DFT results

Calculations on IrLi2Sb (space group F-43m, #216) with r²SCAN+rVV10 yield an energy width ΔE of the transparent range above the lowest plasmon resonance of 0.00 eV, a spectral width of the hyperbolic region of 0.00 eV, a chroma √(a*² + b*²) of 12, a CIELAB lightness of 74, an a* value of 1 and a b* value of -12.

With r²SCAN+U, we obtain for Ni3Mg2O8 (space group C2/m, #12) a r2SCAN+U phonon thermal conductivity in the a direction at 300 K from Boltzmann transport theory of 17.83 W/(m·K), a b-axis κL at 300 K from the phonon BTE with r2SCAN+U of 29.67 W/(m·K), a c-axis lattice thermal conductivity at 300 K from the Boltzmann transport equation with r2SCAN+U of 30.00 W/(m·K), a maximum directional κL at 300 K from the r2SCAN+U phonon Boltzmann transport equation of 30.09 W/(m·K), a phonon mean free path at 50% cumulative lattice thermal conductivity at 300 K (BTE, r2SCAN+U) of 69.6 nm and a κl,avg (300 K, isotopically pure, BTE, r²SCAN+U) of 25.79 W/(m·K).

Calculations on a (2 1 3)-oriented surface of Be2PCl (space group I-42d, #122) with DFT (r2SCAN) (remark: may be polar) yield a surface energy σ of 0.63 J/m².

With r²SCAN+rVV10, we obtain for Pd4Mg4LiGeSb3 (space group R3m, #160) a minimum ħω_p over polarizations of 4.53 eV, a principal plasma energy ratio ħω_p,mid/ħω_p,max of 1, a flat-surface solar absorptance of 36 %, a T_vis (daylight, 10 nm thick film) of 84 %, a plasmonic quality factor −ε1/ε2 at 633 nm of 1.60 and a spectral reflectance at 633 nm of 61 %.